Calculated properties

PET-OMAD-S (machine-learned potential) run on aluminum iridium fluoride AlIrF6 (R-3, #148) finished: GH = 36.28 GPa, E_Hill = 84.08 GPa, highest zone-center phonon frequency of the computed cell = 662.6 cm^-1, ΔH_mix relative to IrF3 (R-3c) and AlF3 (R-3c) = 52.97 meV/atom, νH = 0.159, vL (polycrystal) = 3.877 km/s
rVV10 run on ordered BCl1.5I1.5 (P-6, #174) finished: GH = 3.61 GPa, E_Hill = 9.44 GPa, elastic stiffness c11 = 16.28 GPa, elastic stiffness c12 = 2.41 GPa, elastic stiffness c13 = 6.30 GPa
MACE-MPA-0 (machine-learned potential) run on Sr3CaSO3 (Pm-3m) finished: GH = 48.25 GPa, E_Hill = 116.6 GPa, elastic stiffness c11 = 144.1 GPa, elastic stiffness c12 = 27.98 GPa, elastic stiffness c44 = 42.61 GPa, highest zone-center phonon frequency of the computed cell = 329.6 cm^-1
MACE-MPA-0 (machine-learned potential) run on LuAuOSe (Cmme, #67) finished: GH = 26.44 GPa, E_Hill = 68.52 GPa, νH = 0.296, vL (polycrystal) = 2.943 km/s, transverse acoustic velocity vT in polycrystalline form = 1.585 km/s, Debye temperature (elastic) = 199.5 K
GGA-PBEsol run on Sr2YSbO6 (C2/m, #12) finished: GH = 66.63 GPa, E_Hill = 173.1 GPa, νH = 0.299, vL (polycrystal) = 6.370 km/s, transverse acoustic velocity vT in polycrystalline form = 3.413 km/s
Stillinger-Weber (force field) run on ordered Cd0.8Zn0.2Se0.2Te0.8 (R3m, #160) finished: GH = 21.68 GPa, E_Hill = 56.37 GPa, elastic stiffness c11 = 80.63 GPa, elastic stiffness c12 = 33.39 GPa, elastic stiffness c13 = 29.29 GPa, elastic stiffness c33 = 78.32 GPa
PET-OMat-S (machine-learned potential) run on Sc3PdAg2 intermetallic (P4/mmm, #123) finished: GH = 27.44 GPa, E_Hill = 74.43 GPa, elastic stiffness c11 = 106.9 GPa, elastic stiffness c12 = 74.63 GPa, elastic stiffness c13 = 76.98 GPa, elastic stiffness c33 = 103.9 GPa
GGA-PBEsol run on ordered Mg0.2Zn0.8Se0.4Te0.6 (R3m, #160) finished: GH = 21.80 GPa, E_Hill = 57.31 GPa, elastic stiffness c11 = 87.50 GPa, elastic stiffness c12 = 36.66 GPa, elastic stiffness c13 = 30.97 GPa
SevenNet-0 (machine-learned potential) run on MoPtNi2 intermetallic (Pmm2, #25) finished: GH = 57.10 GPa, E_Hill = 158.1 GPa, total-energy difference E − E_I-4m2 = 61.31 meV/atom, νH = 0.384, vL (polycrystal) = 4.843 km/s, transverse acoustic velocity vT in polycrystalline form = 2.101 km/s
GGA-PBEsol run on silver silicide Ag4Si (Im-3m, #229) finished: GH = 35.22 GPa, E_Hill = 93.25 GPa, elastic stiffness c11 = 133.3 GPa, elastic stiffness c12 = 65.60 GPa, elastic stiffness c44 = 36.18 GPa, νH = 0.324
PET-OMat-S (machine-learned potential) run on ordered TaMo1.5W0.5 (Cmmm, #65) finished: GH = 87.25 GPa, E_Hill = 233.5 GPa, highest zone-center phonon frequency of the computed cell = 237.5 cm^-1, ΔH_mix relative to Ta5W (Cmmm) and Mo5W (Cmmm) = -136.5 meV/atom, νH = 0.338, vL (polycrystal) = 5.058 km/s
PET-OMat-S (machine-learned potential) run on sodium niobium oxide NaNbO2 (R3m, #160) finished: GH = 92.72 GPa, E_Hill = 229.7 GPa, elastic stiffness c11 = 350.4 GPa, elastic stiffness c12 = 89.52 GPa, elastic stiffness c13 = 34.89 GPa, elastic stiffness c33 = 309.6 GPa